Computed values

formula	space group	system	method	remark	quadrupole coupling eQVzz/h of ⁶⁹Ga [MHz]	net spin on the atom (in its Voronoi cell) [electrons]
monoclinic gallium oxide	-	Be–S complex (BeGa–SO), charge 0, spin 1/2, on the Ga site with 4 O at a mean 1.84 Å and the O site with 3 Ga at a mean 1.91 Å, about Cs symmetry, nucleus: Ga with 4 O at 1.83 to 1.87 Å, 3.25 Å from the atom with the most spin, mean of 2 alike	PBEsol on HSE06 geometries	this charge is never the stable one	15.7	0.002
wurtzite gallium nitride	P6₃mc, hexagonal	Sc–N complex (Sc_Ga–Nᵢ), charge +2, spin 1/2, about Cs symmetry, nucleus: Ga with 4 N at 1.89 to 2.04 Å, 2.04 Å from the atom with the most spin, mean of 2 alike	PBEsol on HSE06 geometries	-	62.9	0.036